First-principles data

rhombohedral AlCu2Ca (space group R3m), (11-20) slab, film thickness 4.2 Å; HSE12s; computed band gap: 0.00 eV
trigonal Mg2SrF6 (space group P-31m), (11-20) slab, film thickness 5.2 Å; HSE06; computed band gap: 8.32 eV